Task: estimate the SOGGA result for Ag2CuGa2 in C2/m.
Answer: density of states within about 0.2 eV of the Fermi level 0.287 states/eV per atom

Q: What does PBEsol give for Y2FeC in Immm (-0.5% biaxial strain in the (001) plane)?
A: The density of states within about 0.2 eV of the Fermi level is 0.797 states/eV per atom, the mean Fermi velocity is 3.000 10⁵ m/s, the spin polarisation near the Fermi level is 6.87 %, the largest spin moment on one atom is 0.824 μB, the energy relative to the unstrained cell is 0.699 meV/atom and the mean in-plane stress, positive in tension is -1.121 GPa.

Q: What does r2SCAN give for AlCo3WMo2Ge2 in Pm, monoclinic?
A: The density of states within about 0.2 eV of the Fermi level is 0.858 states/eV per atom.

Q: What does PBEsol give for CdPd5Sb in P4/mmm, tetragonal (in the Pd5InSb lattice)?
A: The density of states within about 0.2 eV of the Fermi level is 0.368 states/eV per atom.